formula; theory; shortest interfacial C–Mo bond, adsorbate C to surface Mo [Å]; shortest interfacial O–Mo bond, adsorbate O to surface Mo [Å]; longest C-C bond length in the adsorbate [Å]; d_C–H of the adsorbed species [Å]; d_C–O of the adsorbed species [Å]
CCHC(C)O on Mo(110); rev-vdW-DF2; 2.03; 2.11; 1.47; 1.09; 1.34